First-principles data

| compound | symmetry | case | functional | remark | result |
|---|---|---|---|---|---|
| alpha-quartz SiO2 | P3221 | Bi on Si's site, net spin 0 μB at charge +1 and 1 μB at charge 0 | DFT-r2SCAN | such barriers missed their lab check, and real ones can be far lower | hole capture barrier Eb (classical, CCD, initial charge state q = 0) 0.00 eV; hole capture barrier from Marcus theory (initial charge state 0) 0.00 eV |
| hexagonal InTaS₂ | P6̄m2 | relaxed using the r2SCAN functional | DFT-HSE06 | - | ρ₀λ product along a (constant mean free path approximation) 17.4 ×10⁻¹⁶ Ω m²; c-axis ρ₀λ figure of merit in the constant-mean-free-path approximation 38.9 ×10⁻¹⁶ Ω m²; ρλ (constant λ, from direction-averaged σ) 21.3 ×10⁻¹⁶ Ω m² |
| sinoite (Si₂N₂O) | - | P on the Si site paired with interstitial H (P_Si–Hᵢ), charge -2, C1 symmetry, local vibrational mode: the 2nd highest of 2, a bend or wag of H across its bond to N | RPBE at r2SCAN's lattice | may depend on the cell's size and k-points | harmonic vibrational wavenumber 1349 cm-1 |
| MeCHO adsorbed on 4H-SiC(0001), with one OH on each top Si atom | - | coverage 1.02 per nm², intact | RPBE-D3//r2SCAN+rVV10 | not checked against measurements; an idealized termination | adsorbate binding energy Eb (more negative = stronger binding) -0.26 eV |
| ferroelectric orthorhombic HfO₂ | - | Mnᵢ migration, path: the lowest for long-range travel along one line, charge +3 | DFT-PBEsol | depends on the cell's size; the supercell may bias an open shell's anisotropy; not checked against measurements | ∂Em/∂ε_biax in the (001) plane, tensile strain positive -108 meV/%; slope of the hopping barrier versus tensile strain for uniaxial loading along [100] -86 meV/% |
| amorphous In-Ga-Zn-O (In:Ga:Zn = 4:2:3) | - | In atom (neighbours O at 2.05, 2.06, 2.16, 2.25, 2.37 and 2.51 Å; nearest metal Zn at 3.24 Å; 2.63 Å from the defect) at interstitial H (charge +1; as a hydroxyl; nearest metals Ga at 2.5 Å, In at 2.5 Å, In at 2.6 Å, Ga at 2.7 Å and In at 2.8 Å) | HSE06 ΔSCF on r2SCAN geometries | not checked against measurements; a learned potential made the glass; without the cell's charged background, about 0.2 eV higher per unit of positive charge | core-electron binding energy shift ΔCEBE of In 3d from the In mean in the defect-free film 0.34 eV |
| second TS of H₃PO₄-promoted hydrolytic Si–N bond scission in aqueous SiF₃-NH₂ (a molecular model of silicon nitride) | - | 3 further explicit waters, etchant at 1 mol/L, associative path; at this point: 2 H transfers | B3LYP-D4/C-PCM | - | internuclear distance of the scissile Si–N bond to the leaving group 1.748 Å; absolute value of the imaginary frequency 664 cm-1 |
| the reaction CH3CH(CH3)NCHCH3* → CH3CH(CH3)NCCH3* + H* on Ni/Si-terminated NiSi(111) | - | - | harmonic transition-state theory on r2SCAN+rVV10//rev-vdW-DF2 | the same calculation in rev-vdW-DF2 missed its lab check on barriers | log10(k1/s⁻¹), forward step, T = 200 °C 8.8; log10(k1/s⁻¹), forward step, T = 300 °C 9.6; log10(k1/s⁻¹), forward step, T = 400 °C 10.2; log10(k_rev/s⁻¹) at 300 °C, per site at unit coverages 6.9; log10 of the reaction probability per incident gas molecule at 300 °C 0.0 |